Calculated properties

## Ga3SiCN3 in Pm, neutral point defect Va_{N}
r2SCAN results
change of the net moment by a vacancy: 1 μB

## TaNi3Ir4 in I4/mmm
r2SCAN, from the Fermi surface results
mean plasma frequency: 4.36 eV

## Ca3Al8MoO16 in P1
HSE06 results
calculated band gap: 3.42 eV

## B-Ta2O5 in C2/c
r2SCAN results
bulk modulus: 139 GPa

## Y4TiN4 in R-3m
r2SCAN results
energy of formation: -1.61 eV/atom

## Sr16Cu7CrO28 in P1
r2SCAN+U results
remark: the magnetic order is undecided
largest atomic moment: 1.58 μB
magnetisation: 0.05 T
lead of parallel spins over the best other order: 0.0 meV per magnetic atom

## Cu2Mg28InAlO32 in Cmmm, temperature: 300, carriers: electrons, doping: 19
r2SCAN results
polar phonon's effective energy: 78 meV
longitudinal modulus, as AMSET was given it: 322 GPa

## ordered Hf0.25Ti0.75O2 in P2/c, point defect Au_{Ti}
the study of a defect (r2SCAN, against HSE06's band edges) results
defect's formation energy in mid-gap, under the growth that favours it: 2.98 eV
defect's formation energy in mid-gap on its cheapest site, under the growth that favours it: 2.98 eV